* zinc blende gallium arsenide, H–vacancy complex (H<sub>i</sub>–V<sub>Ga</sub>), charge -1, spin 1/2, about Cs symmetry, nucleus: As with 3 Ga at 2.43 to 2.46 Å, with the most spin, mean of 2 alike: DFT-HSE06 (remark: probably depends on the cell's size; the isotropic part lacks core polarization; in a test radical the isotropic part was over 25% off the all-electron value) principal ⁷⁵As hyperfine value (smallest in size) 234 MHz, principal ⁷⁵As hyperfine value (middle in size) 238 MHz, principal ⁷⁵As hyperfine value (largest in size) 499 MHz